[HSE] V5Se2S2 (No. 12), +3.6% (001) biaxial strain: near-Fermi-level density of states (DOS, window half-width ≈ 0.2 eV) = 0.424 states/eV per atom, energy relative to the unstrained structure = 29.83 meV atom⁻¹, average in-plane stress (tensile positive) = 8.213 GPa